First-principles data

Within r²SCAN+rVV10, C12H17NS in P21 is found to have a hole mass (along a) of 1.8 m_e and a hole mass (along b) of 33 m_e.
PSY in Pnma was studied in r2SCAN, where its bulk over shear modulus equals 1.53, its longitudinal sound speed equals 6.17 km/s, its transverse sound speed equals 3.64 km/s, its mean sound speed equals 4.04 km/s, its Debye temperature equals 443 K and its minimum lattice thermal conductivity equals 1.0 W/(m K).
Within r²SCAN+U, Ca2CoHfO6 in P21/c is found to have an elastic constant (C46) of 4.4 GPa.
Within r2SCAN, AgTi3 in P4/nmm is found to have a calculated band gap of 0.00 eV.